Simulation summary

With RPBE on r²SCAN geometries, we obtain for Agᵢ in titanium monosilicide (Pnma, No. 62) (remark: not checked against measurements; it pushes an atom of Si off its site) an E_sol(Ag) vs. bulk Ag of 4.92 eV. Calculations on interstitial Mo in ferroelectric LiNbO3 (R3c) with r2SCAN meta-GGA (remark: the guest may have taken a host atom's site) yield a molybdenum Bader net charge at a total defect charge of +2 of 1.86 e. Calculations on a Si dangling bond back-bonded to three Si atoms near the Al₂O₃/Si(001) interface (0.5 Å into the Si from interface 2, the lower (001) face of Si against Al2O3, total charge 0, reaction: among the atoms of Si-Cl + H2O, a step that breaks Si-Cl, Al-O and O-H and forms Si-O, Al-Cl and O-H) with r²SCAN + transition-state theory with a kT/h prefactor (remark: one path at one site in one model; a more direct path may be much lower; the products have a lower arrangement; not checked against measurements) yield a zero-point-corrected log10 of the reverse reaction rate in s⁻¹ at 125 °C of -0.3 and a zero-point-corrected log10 of the reverse reaction rate in s⁻¹ at 400 °C of 5.3. Calculations on NH₂ on the InP(100) 2×2 reconstruction, P-dimer terminated, one H per dimer (coverage 0.72 per nm², intact) with r²SCAN+rVV10 (remark: a self-trapped state could be lower; the gap nearly closes, so it's sensitive to the cell and method; at best metastable, as a reacted form is lower in r2SCAN+rVV10) yield a shortest bond from adsorbate N to surface P of 1.69 Å and a largest N-H bond length change upon adsorption of -0.015 Å. With r²SCAN+rVV10, we obtain for one Re atom on free-standing single-layer 1H-MoS₂ with 3 vacant S columns around one ring (at the transition state for passing through) a magnitude of z relative to the sheet midplane of 0.03 Å, a Bader partial charge of rhenium of 0.05 e, a Hirshfeld spin moment of Re of 0.05 μB, a total magnetic moment of 1 μB, a nearest-neighbour Re–S distance of 2.28 Å and a nearest-neighbour Re–Mo distance of 2.44 Å. Calculations on tantalum nitride (P6̄2m, No. 189) (ε-phase structure, in tension along [10-10], other stresses relaxed) with r2SCAN meta-GGA yield an E (small strain) of 461 GPa. Calculations on a Si dangling bond (backed by two Si and one Ge) with added NH2 near the interface of HfO2/SiO2 on Si0.75Ge0.25(001) strained to Si (0.5 Å into the Si0.75Ge0.25 from interface 1, the upper (001) face of Si0.75Ge0.25 against SiO2) with HSE06 hybrid DFT (remark: one site in one model; the site was built around H, so may be tight; a lower structure may be missing; its depth differs with its charge; not checked against measurements) yield a passivation energy with atoms taken from or released to N₂ and H₂ molecules, E_F at mid-gap of Si₀.₇₅Ge₀.₂₅ (negative exothermic) of -2.40 eV and an energy of passivation by NH₃ with release of 1/2 H₂ (exothermic if negative), Fermi level at mid-gap of Si₀.₇₅Ge₀.₂₅ of -1.29 eV. With PBEsol ΔSCF on r²SCAN geometries, we obtain for the B_Si-Kᵢ associate in alpha-quartz silica (charge 0, atom: O with 1 B at 1.50 Å, 1 Si at 1.60 Å and 1 K at 2.47 Å, 1.5 Å from the defect) (remark: such values missed their lab check) an O 1s binding energy shift with respect to the pristine bulk of -1.00 eV. With DFT (PBEsol), we obtain for a random distribution of Zn on the W sublattice of tungsten (Im3̄m, No. 229) (6.0 per 100 lattice sites) a minimum interatomic distance r_min for Zn-Zn pairs of 2.63 Å, a minimum Zn–W nearest-neighbor distance of 2.67 Å and a minimum interatomic distance r_min for W-W pairs of 2.65 Å. With ωB97M-V/SMD//B3LYP-D4 with 12 explicit outer waters and a learned potential's vibrations, we obtain for the aqueous conversion of [ScF2(OH)(H2O)3] (octahedral, singlet) to [ScF2(OH)(H2O)4] (capped octahedral, singlet) (balanced by liquid water) (remark: not checked against measurements; unsure by about 10 kJ/mol) a ΔG° at 25 °C of 11.0 kJ mol⁻¹. With PW6B95-D3(BJ)//ωB97X-D3(BJ), we obtain for the homogeneous gas-phase protolytic reaction between W(OH)₂F₄ and H₂O producing W(OH)₃F₃ and HF (remark: the same calculation in ωB97M-V missed its lab check on activation energies) an enthalpy of the singlet transition state relative to the separated reactants at 298 K of 52.7 kJ mol⁻¹. With harmonic transition-state theory on rev-vdW-DF2, we obtain for the reaction Sc(MeCp)3* + H* → Sc(MeCp)2* + MeCpH* on Sc/Si-terminated ScSi(010) (axes c < a < b) (MeCpH: 1-methylcyclopentadiene) (remark: this method missed its lab check on barriers; the saddle is only one stage's, and another may be higher; DFT didn't follow the whole path) a log10 k_b (s⁻¹ per site, unit coverages) at 300 °C of -0.2.